Calculated properties

* K3Ag3As2 (space group R-3m): vdW-DF3-opt2 enthalpy of formation -0.4 eV/atom